Task: estimate the rev-vdW-DF2 result for atomic Si adsorbed on Si-terminated tetragonal MoSi2(112) precovered with 14.5 O per nm² (1.24 nm² cell) (remark: the surface itself rearranges; the layer rearranges into a higher form than its reference, and a lower one may exist; the layer has a lower arrangement that the search missed; may include a further rebuilding of the surface).
Answer: Bader net charge Q_ads -0.05 e, Δφ on adsorption -0.43 eV and upper end of the adsorbate's harmonic vibrational spectrum 374 1/cm

Task: estimate the HSE06+rVV10 on r2SCAN+rVV10 geometries result for one Pd atom on free-standing graphene with a divacancy whose 4 rim atoms each carry one H (remark: the same calculation in r2SCAN+rVV10 missed its lab check).
Answer: adsorption energy at the most stable site, relative to the isolated atom (positive = bound) 1.46 eV, transition-state energy relative to the isolated atom, for passage through the sheet 0.00 eV, energy at the global minimum site vs. adatom on the pristine sheet -0.27 eV and E_TS for penetration vs. adatom on the pristine sheet 1.19 eV

Task: estimate the r2SCAN on r2SCAN+rVV10 geometries result for In substituting for Al at the 180° domain wall on (10-10) in wurtzite AlN (the zigzag inversion boundary IDB*, charge 0, one defect per 185 Å² of wall, wall moving held flat) (remark: not checked against measurements).
Answer: barrier to the wall stepping through the defect in the more favorable direction 6.132 eV, barrier to the wall stepping through the defect in the less favourable direction 6.213 eV, overall activation energy for the domain wall to cross the defect, easier direction 6.295 eV, overall activation energy for the domain wall to cross the defect, harder direction 6.306 eV and ΔE‡ for motion of the undefected domain wall, same area of wall 6.017 eV

Task: estimate the r²SCAN result for interstitial H paired with Mo substituting for Al in aluminum (Fm-3m) (108-site supercell, 1.75 Å apart, sharing 4 host neighbours, H beside 5 Al) (remark: not checked against measurements).
Answer: binding energy (positive for attraction) 0.218 eV

Task: estimate the transition-state theory on ωB97M(2)//PBE0-D3(BJ) result for the gas-phase reaction GeH4 → GeH2 + H2 (remark: not checked against measurements).
Answer: log10 of the high-pressure-limit rate constant in s⁻¹ at 200 °C -9.8, log10 of the high-pressure-limit rate constant in s⁻¹ at 300 °C -5.5 and log10 of the high-pressure-limit rate constant in s⁻¹ at 400 °C -2.5

Q: What does r2SCAN+rVV10 give for the band of the Si-O stretch of O bonded to In and Si (one mode per cell) at the reacting site after the step O-H* + InMe3 → O-InMe2* + CH4 on α-cristobalite SiO2(101) with 4.9 single silanols per nm² (1.6 nm² cell) (remark: not checked against measurements; the product may have lower forms)?
A: The infrared intensity per cell for polarization perpendicular to the surface is 150 km/mol.

Q: What does ωB97M-V//ωB97X-D3(BJ) give for the reaction NI⁺(g) → N(g) + I⁺(g) (remark: not checked against measurements; spin-contaminated)?
A: The dissociation energy (T = 0 K) is 2.05 eV.

Q: What does r²SCAN give for an O atom (bonded to 1 In, 1 Ga and 1 Zn; 3.07 Å from the defect) at an O vacancy holding two H (charge +2; as one H on metal and a hydroxyl; the missing O was bonded to 2 In and 1 Ga; nearest metals Ga at 1.7 Å, In at 2.0 Å, In at 2.3 Å, In at 3.6 Å and Zn at 4.6 Å) in amorphous InGaZnO4 of low density (4.75 g/cm³) (remark: such values missed their lab check; a learned potential made the glass)?
A: The C_Q(¹⁷O) is 5.17 MHz and the electric field gradient asymmetry parameter is 0.39.

Q: What does CCSD(T)//ωB97X-D3(BJ) give for the gas-phase ion-pair formation e⁻ + nHexNH2 → CH3CH2CH2CH2CH2CHNH2⁺ + H⁻ + e⁻ (parent molecule: hexylamine) (remark: not checked against measurements)?
A: The thermochemical threshold E_th(0 K) is 8.67 eV.

Q: What does r²SCAN give for tungsten disilicide (I4/mmm) (C11b structure, under a constant hydrostatic tension of 2 GPa, in shear on (110) along [1-11], other stresses relaxed, stress and strain counted from the hydrostatic state)?
A: The volume strain ε_V under 21% applied shear strain is 2.8 %, the volume strain ε_V under 24.5% applied shear strain is 3.7 % and the volume strain ε_V under 28% applied shear strain is 4.7 %.

Task: estimate the HSE06 result for a Sc_{Mg} center in B1 magnesia (in its lowest form at each charge) (remark: not checked against measurements).
Answer: (+1/0) defect level above the top of the valence band 6.27 eV, pressure dependence of the (+1/0) level above E_V, d(E_T − E_V)/dP 12 meV/GPa and d(E_C − E_T)/dp, +1/0 level 53 meV/GPa

Q: What does PBE0-D3(BJ)/SMD//B3LYP-D4 with 12 explicit outer waters give for the reaction [Cu(H2O)6]²⁺ + C2H8N2 ⇌ [Cu(C2H8N2)(H2O)3]²⁺ + 3 H2O in aqueous solution (ligand, in any protonation state: ethylenediamine) (remark: the same calculation in ωB97M-V/SMD missed its lab check; the method's mean absolute error on like measurements is 2.2 log units; a structure keeps a stray imaginary mode)?
A: The log K for binding at 25 °C is 17.1.

Q: What does r2SCAN+rVV10 give for B1-phase AlN with Mg occupying 25% and Ti occupying 25% of cation sites (stress-free, one quasi-random Al24Mg12Ti12N48 cell)?
A: The average Bader charge per Al atom is 2.53 e, the average Bader charge per Ti atom is 2.09 e, the average Bader charge per Mg atom is 1.71 e and the average Bader charge per N atom is -2.22 e.

Task: estimate the r²SCAN result for RuAl (Pm-3m) (in biaxial tension in (100), equal strains in the plane, free along its normal) (remark: run without spin, though a magnetic state lies lower at the highest stress).
Answer: d(Ru–Ru) of the most stretched bond at a biaxial strain of 0% 2.981 angstrom, d(Ru–Ru) of the most stretched bond at a biaxial strain of 0.8% 3.005 angstrom, d(Ru–Ru) of the most stretched bond at a biaxial strain of 2% 3.041 angstrom, d(Ru–Ru) of the most stretched bond at a biaxial strain of 4% 3.100 angstrom, d(Ru–Ru) of the most stretched bond at a biaxial strain of 6% 3.160 angstrom and d(Ru–Ru) of the most stretched bond at a biaxial strain of 8% 3.219 angstrom

Q: What does rev-vdW-DF2 give for atomic Rh adsorbed on Rh(111) precovered with 9.9 AlF per nm² (1.01 nm² cell)?
A: The nearest-neighbor distance from adsorbate Rh to surface Rh is 2.62 angstrom.

Task: estimate the r2SCAN on HSE06 geometries result for Au on Hf's site in monoclinic HfO2 (P21/c) (charge +2, spin 1/2, about C1 symmetry, nucleus: O with 1 Au at 2.07 Å and 3 Hf at 2.23 to 2.54 Å, 2.55 Å from the atom with the most spin) (remark: in a test radical the isotropic part was over 25% off the all-electron value).
Answer: isotropic ¹⁷O HFCC -13.2 MHz and anisotropic part b of the ¹⁷O hyperfine interaction (A∥ = a_iso + 2b) -10.5 MHz

Q: What does PW6B95-D3(BJ)//ωB97X-D3(BJ) give for the exit-channel complex of the gas-phase MoCl5 + Al(CH3)3 → Mo(CH3)Cl4 + Al(CH3)2Cl ligand exchange (doublet) (remark: not checked against measurements)?
A: The H_rel (298 K, separated reactants as zero) is -168.7 kJ/mol.

Task: estimate the transition-state theory on RPBE//r2SCAN+rVV10 result for the reaction SiCl2* → SiCl* + Cl* (decomposition of an adsorbed fragment; the group's Cl moves to a surface Ge atom that is two bonds from its site) bridging the two atoms of one dimer (Ge and Ge) on otherwise clean silicon (001)-(2×1) surface whose top atomic layer is germanium (2.36 nm² cell) (remark: r2SCAN+rVV10 missed its lab check on barriers).
Answer: log10 of the rate constant in s⁻¹ at 400 °C 6.8, log10 of the rate constant in s⁻¹ at 600 °C 8.1, log10 of the rate constant in s⁻¹ at 800 °C 8.9 and log10 of the rate constant in s⁻¹ at 1000 °C 9.5

Q: What does B2GP-PLYP-D3(BJ)//ωB97X-D3(BJ) give for dissociative electron attachment to gas-phase SiH2(OH) forming OH⁻ and SiH2 (remark: not checked against measurements)?
A: The thermochemical threshold E_th(0 K) is 2.56 eV.

Task: estimate the HSE06 on r2SCAN geometries result for beta-Ga2O3 (C2/m) containing 1.6×10²¹ titanium atoms per cubic centimeter in place of 4.17% of its gallium atoms (periodic array of neutral dopants, site beside 6 O, at the undoped r2SCAN lattice, site symmetry m, no spin-orbit coupling) (remark: not checked against measurements; other states lie between the host-like edges).
Answer: calculated HOMO–LUMO gap of the doped supercell over the sampled k-points 1.211 eV

Q: What does harmonic transition-state theory on r2SCAN+rVV10//rev-vdW-DF2 give for the surface reaction W(CH3)2(CH)_ads → W(CH3)2_ads + CH_ads over W(110) (remark: the same calculation in rev-vdW-DF2 missed its lab check on barriers; the saddle has no imaginary mode on a rigid slab; the barrier may be too low, as DFT didn't follow the whole path)?
A: The log10 of the forward rate constant in s⁻¹ at 200 °C is 7.8, the log10 of the forward rate constant in s⁻¹ at 300 °C is 8.6, the log10 of the forward rate constant in s⁻¹ at 400 °C is 9.1 and the base-10 logarithm of the per-site reverse rate constant in s⁻¹ at 300 °C and unit coverages is 4.2.

Task: estimate the rev-vdW-DF2 result for the cleavage of adsorbed SiCl3N(C(CH3)(NCH3))(CH3) into surface-bound N,N'-dimethylacetamidinate and SiCl3 on the nickel-terminated (100) face of delta-Ni2Si (axes chosen so that b < a < c) (Me-amd: N,N'-dimethylacetamidinate) (remark: not checked against measurements; a lower, chelated state may have been missed).
Answer: surface reaction energy ΔE, each adsorbate in its own cell -1.07 eV

Task: estimate the r²SCAN result for amorphous In-Al-Zn oxide (In:Al:Zn = 3:1:2) (remark: a learned potential made the glass; not checked against measurements; sensitive to soft modes).
Answer: ionic part of the static dielectric constant 10.2

Task: estimate the B3LYP-D4/C-PCM with no outer waters result for the neutral complex [Ta(C7H3NO4)(OH)3(H2O)] in water (pentagonal bipyramidal, singlet, ligand bound by 2 carboxyl O and 1 ring N; ligand, in any protonation state: dipicolinate).
Answer: length of the O–H bond to the most positive H atom 0.972 angstrom, vibrational ZPE 422.1 kJ/mol and coordination number of tantalum 7